First-principles data

With RPBE on rescaled rev-vdW-DF2 geometries, we obtain for Rh(100) with subsurface interstitial N (6 N adatoms per cell (10.4 nm⁻²), the most weakly bound one moved to its preferred site between 2.15 and 4.3 Å deep while the rest remain adsorbed) (remark: the same calculation in rev-vdW-DF2 missed its lab check on pure metals; reference state: metastable, as a structure with two adatoms bonded lies lower) an energy relative to N on the surface of 0.47 eV.
With rev-vdW-DF2, we obtain for subsurface nitrogen occupying an interstitial position in Si-terminated PtSi(011) (axis convention b < a < c, θ(N) = 1.3 nm⁻², preferred site between 2.37 and 4.73 Å deep) (remark: this method missed its lab check on pure metals; reference state: metastable, as a structure with a displaced host atom lies lower) an energy relative to N on the surface of 0.17 eV.
Calculations on subsurface interstitial N under the stepped Mo(321) surface (the most weakly bound atom of an adsorbed layer of 10.8 N atoms/nm² (6 per cell), with the others left on the surface, most stable site 2.15 to 4.3 Å deep) with RPBE on rescaled rev-vdW-DF2 geometries (remark: the same calculation in rev-vdW-DF2 missed its lab check on pure metals; a whole plane shifted sideways, so it may depend on the slab's size) yield an energy relative to N on the surface of 1.26 eV.
With r²SCAN+rVV10 on rescaled rev-vdW-DF2 geometries, we obtain for subsurface interstitial N in stepped Ru(10-15) (10 N adatoms per cell (9.9 nm⁻²), the most weakly bound one moved to its preferred site between 2.15 and 4.3 Å deep while the rest remain adsorbed) (remark: the same calculation in rev-vdW-DF2 missed its lab check on pure metals; reference state: metastable, as a structure with two adatoms bonded lies lower) an energy relative to N on the surface of 1.01 eV.
With rev-vdW-DF2, we obtain for W(110) with subsurface interstitial N (6 N* per cell, areal density 10.5 nm⁻², weakest-binding one moved to its minimum-energy site in the first 2.15 Å under the surface, other N* staying adsorbed) (remark: this method missed its lab check on pure metals) an energy relative to N on the surface of 0.48 eV.
With r²SCAN+rVV10 on rescaled rev-vdW-DF2 geometries, we obtain for subsurface nitrogen occupying an interstitial position in Al-terminated Al3Ta(110) (3 N adatoms per cell (4.3 nm⁻²), the most weakly bound one moved to its preferred site between 2.15 and 5 Å deep while the rest remain adsorbed) (remark: the same calculation in rev-vdW-DF2 missed its lab check on pure metals) an energy relative to N on the surface of 1.10 eV.